rev-vdW-DF2 run on pristine Ir(111), ordered monolayer of the thiol C4H10S (R-SH → RS* + ½ H2, R = butyl) (remark: this kind of calculation missed its lab check) finished: grafting density giving the lowest per-molecule energy (of 3.93, 4.49 and 5.24) = 3.93 molecules/nm²
r2SCAN+rVV10 run on single Na atom on suspended 1H-MoS₂ monolayer with a nearest opposite-face pair of S vacancies at 2% biaxial tension (remark: not checked against measurements) finished: activation energy for penetration of the sheet from the site where it lands = 4.81 eV
HSE06 ΔSCF on r2SCAN+rVV10 geometries run on bare amorphous InGaZnO4, O atom (in ClMoO2; bonded to Mo) of reacted MoO2Cl2 (split into ClMoO2 (on Ga and O) and Cl (on Zn)), coverage 0.86 per nm² (remark: its lab check passed, but had no case like this; one small patch, and a learned potential made the glass; other products may be lower; less sure, as electrons probably drifted into a level that the hole pulls down) finished: O 1s core ionization energy (relative to the vacuum level of the surface with no adsorbate, calibrated using one experimental peak) = 537.99 eV, ΔE_B(O 1s) relative to the substrate line = 1.95 eV
r2SCAN+SOC + Boltzmann transport with a constant mean free path run on HfMoSi (space group #62), DFT-r2SCAN optimised structure, b_0 < a_0 < c_0 (remark: the same calculation in r2SCAN missed its lab check; a component's sign depends on the scattering that is assumed) finished: low-field ordinary Hall constant at 295 K for a field applied along the a direction (positive if hole-like) = 1.32 ×10⁻¹⁰ m³/C, ordinary low-field Hall coefficient R_H for B ∥ b at 295 K (negative for electrons) = -6.19 ×10⁻¹⁰ m³/C, R_H (ordinary, B → 0, B ∥ c, T = 295 K, negative if electron-like) = 2.00 ×10⁻¹⁰ m³/C, low-field ordinary Hall constant at 295 K, averaged over field directions (positive if hole-like) = -0.961 ×10⁻¹⁰ m³/C
r2SCAN-D4//ωB97X-D3(BJ) run on gas-phase abstraction TaH3Cp2 + H → TaH2Cp2 + H2 (remark: the same calculation in ωB97M-V missed its lab check on transition metals' reaction enthalpies; strong spin-orbit coupling is left out) finished: enthalpy change of the reaction at 298 K = -168.6 kJ/mol
PBE0-D3(BJ)//ωB97X-D3(BJ) run on gas-phase dissociation EtNH2 → NHEt + H, parent molecule: ethylamine (remark: not checked against measurements) finished: 0 K bond dissociation energy = 4.05 eV
DFT (r2SCAN) run on amorphous In-Ga-Zn oxide (In:Ga:Zn = 1:1:4), O atom (neighbours Zn at 1.97 Å (which has 5 O), In at 2.09 Å (5 O), Zn at 2.10 Å (5 O), In at 2.22 Å (5 O); 2.57 Å from the defect) at interstitial H (charge 0; as H on metal; nearest metals Zn at 1.7 Å, In at 2.0 Å, Zn at 2.7 Å, In at 2.8 Å and Zn at 3.2 Å) (remark: a learned potential made the glass; the structure isn't a minimum in HSE06; this form is never the stable one in HSE06) finished: isotropic component of the ¹⁷O hyperfine tensor = -9.8 MHz, ¹⁷O HFC tensor principal value of least magnitude = 7.2 MHz, ¹⁷O hyperfine tensor eigenvalue of second-largest magnitude = 7.3 MHz, oxygen-17 principal hyperfine parameter A of largest magnitude = -44.0 MHz
B3LYP-D4/C-PCM run on the second transition state in the aqueous oxidation of the Si-Si bond of Si(GeH3)2(OH)-SiH3 (a cluster model of SiGe) by HO2⁻, 3 further explicit waters, etchant at 1 mol/L, multistep oxidation; at this point: Si-O forms, Si-Si breaks, O-O breaks and 2 H transfers finished: internuclear distance of the scissile Si–Si bond to the leaving group = 2.428 Å, modulus of the imaginary frequency ω_i = 459 1/cm
rev-vdW-DF2 on r2SCAN+rVV10 geometries run on one H2O molecule on free-standing graphene with a ten-atom hole (two fused rings) whose 8 rim atoms each carry one H (remark: r2SCAN+rVV10 missed its lab check on the few such cases measured) finished: physisorption energy (negative if bound) = -0.310 eV
hybrid DFT (HSE06) run on rutile GeO2 (space group P42/mnm), Al on Ge's site (remark: a further charge may be stable; not checked against measurements) finished: most positive stable charge state = 0.00 e, lower limit of the stable charge states = -1 e
ωB97X-D3(BJ) run on gaseous Mo(NtBu)2(OH)2, name: bis(tert-butylimido)dihydroxomolybdenum finished: molybdenum–nitrogen distance (centre to ligand) = 1.718 Å, molybdenum–oxygen distance (centre to ligand) = 1.911 Å, N–Mo–N valence angle = 112 °, min ∠N-Mo-O = 107 °, ∠(N–Mo–O)_max = 109 °, O–Mo–O valence angle = 114 °
DFT (PBEsol) run on Cu (space group #225), substitutional sulfur atom (SCu) (remark: not checked against measurements) finished: formation energy above that of the most favorable S site = 0.00 eV